Computed values

KNaO₆Sb₂ in R3̄ | DFT (r2SCAN) | calculated bandgap 2.91 eV
(210) magnesium scandium sulfide surface in Fd3̄m | DFT (r2SCAN) | surface energy 0.82 J/m^2
Ag₈Os₁₃Te₂₆ in C2/m | r2SCAN+rVV10 | formation energy -0.04 eV atom⁻¹
BiSe₆TlZr₂ in R3̄ | DFT (r2SCAN) | smallest principal value of the conduction-band effective mass tensor 2.26 mₑ | maximum directional electron effective mass 2.39 mₑ | energy separation to the next conduction band at the CBM 0.17 eV | minimum energy separation to the next conduction band for states near the CBM 0.02 eV | splitting between the spin-up and spin-down conduction band minima 0.00 eV | smallest principal effective mass of holes 0.74 mₑ
HoNbO₃ in Pca2₁ | r2SCAN+U (remark: 4f moments left out) | magnetic moment per atom 0.00 μ_B/atom
Ti2W3Re2Os in R-3m, (12-38) surface | DFT (r2SCAN) | surface energy 3.54 J/m^2
Ba₄CoO₁₂Os₂ in R3̄m | DFT (r2SCAN) | mean atomic volume 13.6 Å3/atom
Heusler Fe₂MnSi, double counting: fixed, bands: r2scan, kelvin: 600 | r2SCAN+DMFT at 600 K with a fixed double counting | change in resistivity ρ on lowering the assumed scattering rate from Γ to Γ/10 10 % | DMFT power factor in the paramagnetic state at 600 K 4.2 μW/(cm K²) | κ_el (DMFT, PM phase, T = 600 K) 5.1 W/mK